Calculated properties

monoclinic HfO2 [P21/c], N on O's site next to Y on Hf's site, charge +3, spin 1/2, on the O site with 3 Hf at a mean 2.08 Å, about C1 symmetry, nucleus: O with 1 N at 1.34 Å, 2 Hf at 2.20 to 2.49 Å and 1 Y at 2.30 Å, 1.34 Å from the atom with the most spin by DFT-HSE06 → isotropic part of the ¹⁷O hyperfine tensor -18.1 MHz, electron–nuclear dipolar coupling constant T for ¹⁷O (A∥ = A_iso + 2T) -30.0 MHz, oxygen-17 quadrupole coupling constant (QCC) -11.7 MHz, EFG asymmetry parameter η 0.33, atomic spin population (Voronoi partitioning) 0.159 electrons, s-orbital spin population in the atom's PAW sphere 0.003 electrons
α-aluminum oxide [R3̄c, No. 167], C–Si complex (C(O)–Si(Al)), charge 0, spin 1/2, about C1 symmetry, nucleus: O with 4 Al at 1.86 to 1.97 Å, 2.73 Å from the atom with the most spin by r2SCAN on HSE06 geometries (remark: in a test radical the isotropic part was over 25% off the all-electron value) → isotropic part of the ¹⁷O hyperfine tensor -30.3 MHz, electron–nuclear dipolar coupling constant T for ¹⁷O (A∥ = A_iso + 2T) -6.25 MHz